We ran r2SCAN on hexagonal KBaHg6 (P-6m2, #187) and found that its ⟨q_Bader⟩(K) is 0.77 e, its ⟨q_Bader⟩(Ba) is 1.31 e and its ⟨q_Bader⟩(Hg) is -0.35 e.
We ran r2SCAN+U on monoclinic NaTl2PuCl6 (P2_1/c, #14) and found that its ⟨q_Bader⟩(Na) is 0.89 e, its ⟨q_Bader⟩(Tl) is 0.78 e, its ⟨q_Bader⟩(Pu) is 2.06 e and its ⟨q_Bader⟩(Cl) is -0.75 e.
When monoclinic Ag3Sn4 (C2/m, #12) is calculated with r2SCAN, the ⟨q_Bader⟩(Ag) is -0.34 e and the ⟨q_Bader⟩(Sn) is 0.26 e.
We ran r2SCAN on cubic Rb4Pa3UO12 (Im-3m, #229) and found that its ⟨q_Bader⟩(Rb) is 0.84 e, its ⟨q_Bader⟩(Pa) is 2.96 e, its ⟨q_Bader⟩(U) is 2.81 e and its ⟨q_Bader⟩(O) is -1.25 e.